Computed values

| Formula | Symmetry | Functional | Formation energy [eV per atom] |
|---|---|---|---|
| CoScGe | P$\bar{6}$2m | r2SCAN | -0.7 |
| Ga$_{2}$Ca$_{2}$O$_{5}$ | Pbca | HSE06 | -2.5 |
| As2O2S | P1 | r2SCAN+rVV10 | -0.9 |
| ReVFeSr$_{3}$O$_{9}$ | P$\bar{3}$m1 | r2SCAN | -2.6 |
| Sn$_{2}$Ag$_{3}$Ge$_{3}$P$_{6}$ | I$\bar{4}$3m | r2SCAN | -0.1 |
| Nb$_{2}$Ge | P4/nmm | PBEsol | -0.4 |
| Pt$_{2}$Te$_{3}$ | R$\bar{3}$m | r2SCAN+rVV10 | -0.4 |
| BiS2 | C2/m | r2SCAN+rVV10 | -0.3 |